compound, symmetry, theory, result
MgSnAsP, I212121, r2SCAN+rVV10, net magnetization 0.00 μB/atom
Li2Ti3Pd2AuInAl2, No. 44, HSE06, net magnetization 0.00 μB/atom
SnP2, P-421m, HSE06, enthalpy of formation 0.04 eV/atom
thoreaulite (SnTa2O6), -, r²SCAN, net magnetization 0.00 μB/atom